Calculated properties

[DFT-LDA] YLaSe3 (No. 156): hole mass (harmonic mean over directions) = 0.295 m_e
[DFT (PBEsol)] FeIrLi2O4 (No. 166) (remark: doubtful: it includes the strain energy of another functional's geometry): formation energy = -1.3 eV/atom
[DFT-LDA] InNa3Se2 (Pmmm): lowest optical phonon at the zone centre (negative if imaginary) = -111.5 cm⁻¹
[DFT (PBEsol)] GeSi2 (No. 12), (001) biaxial strain, ε = +3%: lowest optical phonon at the zone centre (negative if imaginary) = 101.3 cm⁻¹